| Compound | Space group | System | Theory | Remark | Surface energy per unit area [J m⁻²] |
|---|---|---|---|---|---|
| CePdIn$_{4}$ | Cmcm | (110) face, film thickness 4.4 Å | PET-OMat-S (machine-learned potential) | - | 0.54 |
| IrPTe | P2$_{1}$3 | (001) face, film thickness 6.0 Å | r²SCAN | - | 1.09 |
| ScAgSn | P6$_{3}$mc | (10$\bar{1}$0) face, film thickness 11.8 Å | PET-MAD-S 1.6 (machine-learned potential) | - | 1.38 |
| BeCu$_{2}$I$_{4}$ | I$\bar{4}$2m | (101) face, film thickness 10.5 Å | r2SCAN+D4 | - | 0.21 |
| RuIr$_{2}$Si$_{2}$ | P$\bar{3}$m1 | (11$\bar{2}$0) face, film thickness 11.9 Å | r2SCAN+SOC | doubtful: it includes the strain energy of another functional's geometry | 2.28 |
| NbCoGe | Pnma | (010) face, film thickness 5.6 Å | HSE | doubtful: it includes the strain energy of another functional's geometry | 2.86 |
| LaFe2Si | R3m | (11-20) surface, 7.8 Å film | HSE | doubtful: it includes the strain energy of another functional's geometry | 1.21 |
| In$_{2}$Ga$_{2}$PSb$_{3}$ | P3m1 | (11$\bar{2}$0) face, film thickness 8.7 Å | r2SCAN+D3(BJ)-ATM | - | 0.52 |
| Ga$_{4}$AlSb$_{5}$ | I$\bar{4}$ | (100) face, film thickness 4.8 Å | GGA-PBEsol | - | 0.79 |
| Ba$_{2}$SnTe$_{3}$ | C2/c | (001) face, film thickness 9.0 Å | HISS | doubtful: it includes the strain energy of another functional's geometry | 0.28 |
| BaHAt | P4/nmm | (100) face, film thickness 9.4 Å | mBEEF | doubtful: it includes the strain energy of another functional's geometry | 0.30 |
| Mg5Bi | P-62m | (10-10) surface, 19.2 Å film | rMS-RPBEl | doubtful: it includes the strain energy of another functional's geometry | 0.70 |
| GdMn$_{2}$Si$_{2}$ | I4/mmm | (100) face, film thickness 5.8 Å | r²SCAN | doubtful | 1.76 |
| SrIrRh2Ga4 | R-3m | (10-10) surface, 6.1 Å film | BLYP | doubtful: it includes the strain energy of another functional's geometry | 0.94 |
| Pd3AgZn | C2/m | (001) surface, 7.0 Å film | HSE | doubtful: it includes the strain energy of another functional's geometry | 1.24 |
| Au$_{8}$Zn$_{2}$Sn | C2/m | (110) face, film thickness 7.7 Å | HSE | doubtful: it includes the strain energy of another functional's geometry | 0.84 |